DFT results

Q: What does r2SCAN give for a (0 0 1) slab of cubic strontium disilicide (t$_{film}$ = 9.7 Å)?
A: The average nearest-neighbor distance ⟨d$_{NN}$⟩ is 2.639 Å, the separation of the film's two opposite outermost atomic planes is 8.546 Å and the minimum nearest-neighbour distance is 2.347 Å.

Q: What does PBE give for Al replacing Si (site 1 of 2) in tetragonal HfSnSi$_{2}$O$_{8}$ in I$\bar{4}$m2, #119 (1/6 substitution) (remark: doubtful: it includes the strain energy of another functional's geometry)?
A: The substitutional energy is 2.24 eV.

Task: estimate the PBE result for a (11$\bar{2}$0) slab of rhombohedral Al$_{2}$CTe in R3m, #160 (t$_{film}$ = 9.0 Å).
Answer: E$_{vac}$ − E$_{VBM}$ 4.44 eV

Task: estimate the PET-OMAD-S (machine-learned potential) result for a neutral N interstitial in trigonal In$_{2}$NP in P3m1, #156 (supercell size: 36 atoms, reference: pure elements).
Answer: defect formation energy 1.74 eV

Task: estimate the PBE result for a neutral Te vacancy (site 1 of 6) in a sheet of BiSb$_{3}$Te$_{6}$ (20 atoms per supercell).
Answer: calculated max. energy gap near E$_{F}$ 0.451 eV and calculated occupied-unoccupied gap 0.451 eV

Task: estimate the MACE-MPA-0 (machine-learned potential) result for orthorhombic zirconium molybdenum iridium silicide ZrMoIr$_{2}$Si$_{2}$ in Pmc2$_{1}$, #26 (remark: without LO-TO splitting).
Answer: highest Γ-point phonon frequency 398 cm⁻¹

Q: What does RPBE+D3 give for a two-dimensional structure of orthorhombic antimony triselenide in Pnma, #62 (1-layer) (remark: doubtful)?
A: The hole eff. mass (directional harmonic avg.) is 0.655 m_e.

Task: estimate the WC result for a (1 1 0) slab of orthorhombic intermetallic HfTiNi$_{2}$Sn$_{2}$ in Pmn2$_{1}$, #31 (t$_{film}$ = 7.6 Å) (remark: doubtful: it includes the strain energy of another functional's geometry).
Answer: surface energy σ 2.35 J m⁻²

Task: estimate the PBEsol result for Pb replacing Al in rhombohedral scandium indium aluminum oxide Sc$_{2}$InAlO$_{6}$ in R3, #146 (1/4 substitution).
Answer: total magnetization of the cell 1 μB and largest local magnetic moment (spin contribution) 0.133 μB

Q: What does PET-OMat-S (machine-learned potential) give for chalcopyrite ZGP in I$\bar{4}$2d, #122?
A: The E$_{f}$ is -0.23 eV atom⁻¹.
Experiment gives ZnGeP2 (I-42d) a formation enthalpy of -96.7 kJ/mol, or -0.251 eV/atom.

Task: estimate the SCAN result for a two-dimensional structure of BiSbI$_{6}$ (remark: doubtful: it includes the strain energy of another functional's geometry).
Answer: E$_{mix}$ (reference: BiI$_{3}$ and SbI$_{3}$ sheets of the same type) 0.292 meV atom⁻¹

Task: estimate the WC result for rhombohedral iron monoaluminide in R$\bar{3}$m, #166.
Answer: net spin moment 0.34 Bohr magnetons per atom

Task: estimate the revPBE+D3(BJ) result for a neutral Al vacancy (site 1 of 3) in InAl3N4 in P3m1 (32-atom cell) (remark: doubtful: the moment doesn't fit the electron count, so bands are partly filled on this k-mesh).
Answer: total magnetization of the cell 2.002 μB and largest local magnetic moment (spin contribution) 0.393 μB

Task: estimate the PET-OMAD-S (machine-learned potential) result for a (10$\bar{1}$0) slab of α-sodium disulfide (t$_{film}$ = 4.4 Å).
Answer: surface energy σ 0.43 J m⁻²

Q: What does optB88-vdW give for a two-dimensional structure of trigonal MoSSe in P$\bar{3}$m1, #164 (4-layer stack)?
A: The electron affinity χ is 4.84 eV.

Task: estimate the PBE+D3 result for a (0001) slab of corundum-type indium(III) oxide in R$\bar{3}$c, #167 (t$_{film}$ = 7.4 Å) (remark: doubtful: it includes the strain energy of another functional's geometry).
Answer: surface energy σ 1.17 J m⁻²